First-principles data

The point defect Al(Ge) (site 1 of 2) in Hf₃Ge₃N₈ (space group C2) (1 out of 6) was studied in WC, where its net spin magnetisation per cell equals 0.998 μ_B and its highest spin moment of any atom equals 0.152 μ_B.

The point defect P(O) in CaSc₂O₄ (space group I4₁/amd) (1 out of 16) was studied in DFT (PBEsol), where its net spin magnetisation per cell equals 1 μ_B and its highest spin moment of any atom equals 0.258 μ_B.

Within r2SCAN meta-GGA, Ta₅Rh₄Pd (space group P4/mmm) is found to have a heat of formation of -0.45 eV atom⁻¹.

The neutral point defect Pb(Te) in Pb₄S₂SeTe (space group R3̄m) (relative to the pure elements, supercell of 32 atoms) was studied in DFT-LDA (remark: doubtful: it includes the strain energy of another functional's geometry), where its formation energy E_f equals 2.21 eV.

the HgZn₄SeTe₄(010) surface (space group Cm) (slab thickness = 4.3 Å) was studied in HSE06 hybrid DFT, where its surface energy per unit area equals 0.18 J/m².

Within PET-OMat-S (machine-learned potential), Sn3GeC4 (space group Cm) is found to have an energy of mixing ΔE_mix (reference states: GeC and SnC, both in space group Cmmm) of 23.31 meV/atom.

Within PET-OMat-S (machine-learned potential), the point defect Ti(Sc) in ScCu₅ (space group F4̄3m) (1 out of 4) is found to have an energy of substitution of 0.81 eV.

The point defect Zn(Pd) (next to 6 Ag, 4 Pd and 2 Sn) in Pd₃Ag₂Sn (space group P2/m) (1 out of 12) was studied in vdW-DF2 (remark: doubtful: it includes the strain energy of another functional's geometry), where its energy of substitution equals 0.49 eV.

Within PBEsol+D3(BJ), Sr₈BiSb₃O₂ (space group Amm2) is found to have a CBM effective mass of 0.20 m_0.

The point defect Ag(Au) in ScAuSnS₂Se (space group Cmcm) (1 out of 6) was studied in PET-MAD-S 1.6 (machine-learned potential), where its energy of substitution equals 0.05 eV.

Within r2SCAN meta-GGA, the ThPtIn(101̄0) surface (space group P6̄2m) (slab thickness = 19.5 Å) is found to have a mean density of states in a window of roughly ±0.2 eV centred on E_F of 0.584 states/eV per atom.

Within HSEsol, the (010) surface of Sr4Ca3Zn2 (space group C2/m) (6.3 Å film) is found to have a mean density of states in a window of roughly ±0.2 eV centred on E_F of 0.864 states/eV per atom.

Within r2SCAN meta-GGA, Rb2PdF3Br (space group Amm2) is found to have a lattice parameter along the a axis of 3.861 angstrom, a unit-cell parameter b of 10.30 angstrom, a c-axis lattice parameter of 7.949 angstrom, a density of 4.354 g/cm3, a ⟨d_NN⟩ of 2.284 angstrom and a shortest interatomic distance of 1.975 angstrom.

Within MVS, the AuSn₂Bi(112̄0) surface (space group R3m) (slab thickness = 8.5 Å) is found to have a work function φ of 4.21 eV.

Within r2SCAN+rVV10, the point defect Ti(Sc) in ScAlO₃ perovskite (space group Pnma) (1 out of 8) is found to have a net spin magnetisation per cell of 1 μ_B and a highest spin moment of any atom of 0.799 μ_B.

Within DFT (PBEsol), the (10-10) surface of Mn2Ga2Sn (space group P-3m1) (7.5 Å film) is found to have a surface energy per unit area of 1.44 J/m².

ScHfSb (space group P4/nmm) was studied in r2SCAN meta-GGA, where its lattice parameter along the a axis equals 4.195 angstrom and its c-axis lattice parameter equals 7.779 angstrom.

Within mBJ, ordered Cs₂Te₀.₅Se₂.₅ (space group Cm) is found to have a CBM effective mass of 0.61 m_0.

The point defect Ge(Sn) (9-fold site) in Sr₃Ga₂Sn₃ (space group P2₁/m) (1 out of 12) was studied in r2SCAN+rVV10, where its energy of substitution equals 0.19 eV.

BaMg₂PtAu (space group Fmm2) was studied in DFT (PBEsol), where its volume equals 23.3 Å³/atom.

Within HSE06 hybrid DFT, the point defect Ga(In) in orthorhombic perovskite LaInO₃ (dopant: Ga, 12.5%) is found to have a theoretical widest band gap in the vicinity of the Fermi level of 4.414 eV and a theoretical energy gap between occupied and unoccupied states of 4.414 eV.

LaY₂IrO₇ (space group Cmcm) was studied in r2SCAN meta-GGA, where its volume equals 13.3 Å³/atom.

the KIrF₆(112̄0) surface (space group R3̄m) (slab thickness = 3.8 Å) was studied in DFT-LDA, where its work function φ equals 6.81 eV.

AuAg15In4 (space group P4/mmm) was studied in EV93, where its mean density of states in a window of roughly ±0.4 eV centred on E_F equals 0.299 states/eV per atom.